TiNb₅CN₅ (P3m1), pressurized to 8 GPa
functional: PET-OMat-S (machine-learned potential)
volume: 10.6 Å³ per atom

zinc-blende SnGe
functional: r²SCAN
volume: 28.8 Å³ per atom

InGaSe₂ (P6̄m2)
functional: r²SCAN+D3(BJ)
volume: 27.1 Å³ per atom

Sr₂TiNbO₆ (P4/mmm), ε_biax = +0.8% in the (110) plane
functional: WC
volume: 12.6 Å³ per atom